LiIr2Si (lithium iridium silicide) in Fm-3m, (100) face; r²SCAN; work function 3.77 eV
Sc2Ni2Sn intermetallic in Cmmm, (010) face, nonmagnetic calculation; r²SCAN; work function 4.75 eV
TiGa2 in I41/amd, (114) surface; r²SCAN; work function 4.38 eV
Co3Al2Sn2 intermetallic in Immm, (114) face; r²SCAN; work function 4.56 eV
Ti5Sb in C2/m, (11-2) surface; r²SCAN; work function 4.06 eV
KCu4S3 in P4/mmm, (001) surface; r²SCAN; work function 1.69 eV
TaPd intermetallic in P4/nmm, (001) face; r²SCAN; work function 4.87 eV
Co5Ir3 intermetallic in C2/c, (20-1) face; r²SCAN; work function 5.10 eV
Pt3In2 intermetallic in P6_3/mmc, (10-12) face; r²SCAN; work function 4.85 eV
Sb3AsTe3 in R3m, (11-20) surface; r²SCAN; work function 4.71 eV
Ni2RhP (nickel rhodium phosphide) in I-4, (110) face; r²SCAN; work function 4.88 eV
TaFeGe (tantalum iron germanide) in Pnma, (210) face; r²SCAN; work function 4.59 eV